DFT results

| Formula | Symmetry | Case | lab value | Method | Remark | Result |
|---|---|---|---|---|---|---|
| Y4TeSe3F4 | Cm | - | - | r2SCAN | - | mean electronic relative permittivity 5.388; long-wavelength refractive index (mean over directions) 2.321 |
| SbInSe3 | P21/m | - | - | PBEsol | doubtful | mean electronic relative permittivity 16.73; long-wavelength refractive index (mean over directions) 4.091 |
| CdBaOPo | P63mc | biaxial ε_∥ = +1.5%, (10-10) plane | - | PBEsol | doubtful | mean electronic relative permittivity 7.793; long-wavelength refractive index (mean over directions) 2.792 |
| AlLiCs2Cl6 | Fm-3m | - | - | LDA | - | mean electronic relative permittivity 3.101; long-wavelength refractive index (mean over directions) 1.761; birefringence (extraordinary less ordinary index) 0.000 |
| Cs2SeCl4Br2 | I4/mmm | - | - | HLE16 | - | mean electronic relative permittivity 2.969; long-wavelength refractive index (mean over directions) 1.723; birefringence (extraordinary less ordinary index) 0.102 |
| ordered ZnS0.75Se0.25 | P-4m2 | - | - | PBEsol | doubtful: two programs disagree under PBEsol | mean electronic relative permittivity 6.414; long-wavelength refractive index (mean over directions) 2.533; birefringence (extraordinary less ordinary index) -0.006 |
| ordered Mg0.5Zn0.5Se | R-3m | - | - | PBEsol | doubtful | mean electronic relative permittivity 9.153; long-wavelength refractive index (mean over directions) 3.025 |
| ordered Cd0.5Zn0.5S0.5Se0.5 | P3m1 | - | - | PBEsol | doubtful | mean electronic relative permittivity 6.886; long-wavelength refractive index (mean over directions) 2.624 |
| SrClBr | R-3m | - | - | r2SCAN+D3(BJ)-ATM | - | mean electronic relative permittivity 2.931; long-wavelength refractive index (mean over directions) 1.712; birefringence (extraordinary less ordinary index) 0.000 |
| NaKS2O5 | P21/m | - | - | r2SCAN | - | mean electronic relative permittivity 2.257; long-wavelength refractive index (mean over directions) 1.502 |
| osmium tetraphosphide | C2221 | - | - | PBEsol | doubtful | mean electronic relative permittivity 18.14; long-wavelength refractive index (mean over directions) 4.259 |
| ordered Ga0.5Al0.5P | C2/m | - | - | r2SCAN+D3(BJ) | doubtful | mean electronic relative permittivity 10.28; long-wavelength refractive index (mean over directions) 3.206 |
| barium nickelate | P63mc | +0.8% axial strain in the [1-100] direction | - | PBEsol | doubtful | mean electronic relative permittivity 6.310; long-wavelength refractive index (mean over directions) 2.512 |
| Ti4Pt4In2BiSb | I-4 | +3% uniaxial strain along [110] | - | PBEsol | doubtful | mean electronic relative permittivity 22.59; long-wavelength refractive index (mean over directions) 4.753 |
| aluminum antimonide | P42/mnm | - | AlSb (cubic, F-43m): electronic permittivity = 10; AlSb (zincblende, F-43m): refractive index = 3.4 (300 K) | PBEsol | doubtful | mean electronic relative permittivity 11.15; long-wavelength refractive index (mean over directions) 3.340 |
| Al2Bi2SrO7 | R32 | - | - | PBEsol | - | mean electronic relative permittivity 3.724; long-wavelength refractive index (mean over directions) 1.930; birefringence (extraordinary less ordinary index) -0.156 |
| ZrSr6O8 | Fm-3m | - | - | PBEsol | - | mean electronic relative permittivity 3.686; long-wavelength refractive index (mean over directions) 1.920; birefringence (extraordinary less ordinary index) 0.000 |
| Rb2Ag2TiSe4 | C222 | - | - | r2SCAN | - | mean electronic relative permittivity 4.935; long-wavelength refractive index (mean over directions) 2.222 |
| Cu2ThK2S4 | C2/m | biaxial ε_∥ = +0.5%, (100) plane | - | PBEsol | doubtful | mean electronic relative permittivity 6.038; long-wavelength refractive index (mean over directions) 2.457 |
| ordered KC2N2I0.5Br0.5 | C2/m | - | - | PBEsol | - | mean electronic relative permittivity 2.511; long-wavelength refractive index (mean over directions) 1.585 |
| CaAg2Te2 | P-3m1 | - | - | PBEsol | doubtful | mean electronic relative permittivity 9.909; long-wavelength refractive index (mean over directions) 3.148 |
| Sr3GeN3 | R-3 | - | - | PBEsol | doubtful | mean electronic relative permittivity 8.160; mean lattice thermal conductivity at 300 K 4.385 W/(m K); lattice thermal conductivity across the c axis at 300 K 4.527 W/(m K); lattice thermal conductivity along the c axis at 300 K 4.100 W/(m K); mean lattice thermal conductivity at 300 K with a single isotope of each element 4.400 W/(m K); long-wavelength refractive index (mean over directions) 2.857 |
| Na3H2F | Immm | - | - | AK13 | - | mean electronic relative permittivity 1.932; long-wavelength refractive index (mean over directions) 1.390 |
| chalcopyrite ZnSiP2 | I-42d | at 5 GPa | ZnSiP2 (I-42d) at ambient pressure: electronic permittivity = 9.26 (in the basal plane, 300 K, infrared reflectivity), refractive index = 3.31 (at 600 nm, in the basal plane, 300 K) | PBEsol | doubtful | mean electronic relative permittivity 10.78; long-wavelength refractive index (mean over directions) 3.283 |
| TaCs2SCl5 | I4mm | - | - | N12 | - | mean electronic relative permittivity 3.034; long-wavelength refractive index (mean over directions) 1.742; birefringence (extraordinary less ordinary index) 0.052 |
| calcium ferrite-type strontium indate | - | +1.6% (001) biaxial strain, out-of-plane dimension fixed | - | r2SCAN+D3(BJ) | - | mean electronic relative permittivity 4.246; long-wavelength refractive index (mean over directions) 2.061 |
| Mg2CaS3 | Immm | - | - | r2SCAN | - | mean electronic relative permittivity 4.859; long-wavelength refractive index (mean over directions) 2.204 |
| YAlF6 | Fm-3m | - | - | AM05 | - | mean electronic relative permittivity 1.954; long-wavelength refractive index (mean over directions) 1.398; birefringence (extraordinary less ordinary index) 0.000 |
| ordered Al3.5Ga0.5CO4 | Cm | - | - | r2SCAN+D4 | - | mean electronic relative permittivity 3.213; long-wavelength refractive index (mean over directions) 1.792 |
| Cs2Be2Br5Cl | Cm | - | - | PBEsol | - | mean electronic relative permittivity 2.920; long-wavelength refractive index (mean over directions) 1.709 |
| Na2LiTaS4 | P-42m | - | - | EV93 | - | mean electronic relative permittivity 2.417; long-wavelength refractive index (mean over directions) 1.555; birefringence (extraordinary less ordinary index) 0.071 |
| MgCdZn2S4 | P-42m | - | - | r2SCAN | - | mean electronic relative permittivity 4.986; long-wavelength refractive index (mean over directions) 2.233; birefringence (extraordinary less ordinary index) -0.001 |